Computed values

Within r2SCAN+rVV10, a top Ni atom (originally bonded to 5 Cl) carrying 1 HCOO (the surface has 1 Cl fewer) on NiCl2(10-14) surface (1.44 nm² surface cell) is found to have a Bader charge of the Ni atom of 1.16 e, a combined Bader charge of the ligands of -0.65 e, an outward shift of the Ni atom of -0.02 Å, a shortest nickel–surface bond length of 2.29 Å and a remaining surface coordination of the Ni atom, ligands excluded of 4.
Within r2SCAN, the Ni_Ga defect in gallium mononitride is found to have a net atomic charge of Ni from Bader analysis, defect charge state 0 of 1.20 e and a net atomic charge of Ni from Bader analysis, defect charge state -1 of 1.05 e.
Within r2SCAN+rVV10, the Ni_i defect in orthorhombic GeAsSe in Pnna (remark: this charge state isn't settled) is found to have a net atomic charge of Ni from Bader analysis, defect charge state +2 of 0.67 e.
The Ni_Hf defect in monoclinic hafnium(IV) oxide in P2_1/c was studied in r2SCAN, where its net atomic charge of Ni from Bader analysis, defect charge state +2 equals 1.58 e, its net atomic charge of Ni from Bader analysis, defect charge state 0 equals 1.55 e, its net atomic charge of Ni from Bader analysis, defect charge state -1 equals 1.47 e, its net atomic charge of Ni from Bader analysis, defect charge state -2 equals 1.33 e, its net atomic charge of Ni from Bader analysis, defect charge state -3 equals 0.79 e and its net atomic charge of Ni from Bader analysis, defect charge state -4 equals 0.27 e.